Calculated properties

Crystal & Case & Method & Remark & Result \\
\hline
clean monoclinic HfO$_2$($\bar{1}$11) surface & O atom (bonded to C, and to Hf of the surface; O-C 1.17 Å, O-surface Hf 2.45 Å; one of 2 alike) of intact adsorbed dicobalt hexacarbonyl tert-butylacetylene, adsorbate coverage of 0.76 per nm² & PBEsol ΔSCF on r²SCAN+rVV10 geometries & its lab check passed, but had no case like this; at best metastable, as a reacted form is lower; less sure, as electrons probably drifted into a level that the hole pulls down & O 1s core-level binding energy (CLBE, from the surface's pre-adsorption vacuum level, aligned to one measured peak) 538.52 eV; O 1s relative binding energy (substrate line set to zero) 2.87 eV \\
Ru(0001)-(2×2) with 0.25 ML of O in hcp sites & C atom (bonded to H and 2 C, and to Ru of the surface; one of 2 alike) of intact adsorbed NiCp2, adsorbate coverage of 0.99 per nm² & r²SCAN+rVV10 & partly dissociated, with a bond stretched by over 18% & bond length d(C-H) 1.09 Å; lower end of the C–C bond-length range 1.45 Å; longest C-C bond distance 1.46 Å; length of the C-Ru bond to the substrate 2.28 Å; vertical position with respect to the top non-H surface atom prior to adsorption 1.1 Å \\